[PBEsol] Si: the Si(001) surface with 4 Cl added and 2 Si removed, structure bcd992: total energy change from the initial state = -0.21 eV
[DFT-r2SCAN] SiO2: α-quartz with 1 Al, 1 N and 1 H added, and 2 O and 1 Si removed, in charge state +2, structure 2e6541: total energy change from the initial state = -1.72 eV
[PBEsol] Al2O3: α-Al2O3 with 1 C, 2 O and 2 H added, and 1 Al removed, in charge state −1, structure e5f225: total energy change from the initial state = 0.17 eV
[PBEsol] HfO2: monoclinic HfO2 with 3 H added, in charge state +1, structure 74d034: total energy change from the initial state = -0.25 eV
[DFT-r2SCAN] GaN: GaN with 1 C and 1 O added, and 1 N removed, in charge state +2, structure 222d0b: total energy change from the initial state = -1.48 eV